Computed values

CH adlayer on the Si-terminated ZrSi2(021) surface (c < a < b), 0.92 nm² cell | RPBE//rev-vdW-DF2 (remark: not checked against measurements; the surface itself rearranges) | average formation energy per adsorbed species at 8.7 per square nanometre, relative to CH4 and H2 in the gas phase 1.83 eV | average formation energy per adsorbed species at 10.9 per square nanometre, relative to CH4 and H2 in the gas phase 2.01 eV
AlN(10-10), with one F on each top Al and one H on each top N, after replacing 1.1 N per nm² by 3 F each, removal of one surface atom as AlF3(g), 0.93 nm² cell | rev-vdW-DF2//r2SCAN+rVV10 (remark: not checked against measurements; a rebuilt layer, which a real surface needn't reach; an upper bound) | removal energy of the most easily removed site found, with surface species providing any ligands 1.60 eV
amorphous multicomponent oxide with In, Ga and Zn cations in a mole ratio of 5:1:3, O atom (neighbours Ga at 1.89 Å (which has 5 O), Zn at 2.06 Å (5 O), In at 2.10 Å (6 O), In at 2.12 Å (5 O)), defect-free, quenched sample 3, 1 eV broadening, energy scale calibrated to ZnO's measured peak | r2SCAN with a full core hole (remark: not checked against measurements; a learned potential made the glass) | σ_peak (O K-edge absorption, 1st of 4 peaks) 1.16 Mb | O K-edge XANES peak height (absolute cross section, 2nd of 4 peaks) 0.60 Mb | O K-edge absorption cross section at the 3rd of 4 peaks 0.60 Mb | O K-edge XAS intensity at the top of peak 4 of 4 (as a cross section) 0.59 Mb
a-Ga-Zn-O (cation ratio Ga:Zn = 1:5), O atom (bonded to 4 Zn; 3.98 Å from the defect) at an O vacancy (charge +2; the missing O was bonded to 1 Ga and 3 Zn; nearest metals Zn at 2.3 Å, Zn at 2.4 Å, Ga at 2.7 Å, Zn at 2.7 Å and Zn at 3.2 Å) | r²SCAN (remark: not checked against measurements; a learned potential made the glass; without the cell's charged background, about 0.2 eV higher per unit of positive charge; with the core hole its sign may differ) | O 1s BE shift (initial state only) vs. mean O BE of the defect-free film 0.42 eV | O 1s binding energy shift without final-state effects, relative to the same atom in the absence of the defect 0.12 eV
gas-phase dissociation GeH(vinyl) → GeH + C2H3 | r2SCAN-D4//ωB97X-D3(BJ) (remark: not checked against measurements) | bond dissociation energy D_0 2.98 eV
amorphous In-Ga oxide (In:Ga = 1:1), O atom (bonded to 1 In and 2 Ga; to 2 In and 2 Ga without the defect; 3.41 Å from the defect) at interstitial H (charge -1; as a hydroxyl; nearest metals In at 2.6 Å, In at 2.7 Å, Ga at 2.8 Å, In at 2.8 Å and In at 3.0 Å) | HSE06 on r2SCAN geometries (remark: such values missed their lab check; a learned potential made the glass; the structure isn't a minimum in HSE06; metals trap two of the electrons, and in HSE06 such forms are almost never as stable as charge +1; includes a lasting rearrangement of the glass) | ¹⁷O quadrupole coupling constant (C_Q) 4.04 MHz
aqueous conversion of [Cu(C4H13N3)(H2O)]⁺ (roughly tetrahedral, singlet, ligand bound by 3 amine N) to [Cu(C4H13N3)]⁺ (T-shaped, singlet, ligand bound by 3 amine N), balanced by liquid water; ligand, in any protonation state: diethylenetriamine | LC-ωPBE-D3(BJ)/SMD//B3LYP-D4 with no outer waters (remark: not checked against measurements) | standard Gibbs energy difference (products − reactants) at 25 °C -9.4 kJ mol⁻¹
trigonal Te (P3121), interstitial Ru | r2SCAN+rVV10 with HSE06 band edges (remark: an unsure finite-size correction; a lower state may be missing; spin-orbit coupling matters here, and is left out; less sure for a partly filled d or f shell; a charge may not be stable; this method missed its lab check) | (+2/+1) CTL above the VBM 0.23 eV | (+2/+1) CTL below the CBM 0.39 eV | (+1/0) CTL above the VBM 0.38 eV | (+1/0) CTL below the CBM 0.23 eV | (0/−1) CTL above the VBM 0.46 eV | (0/−1) CTL below the CBM 0.16 eV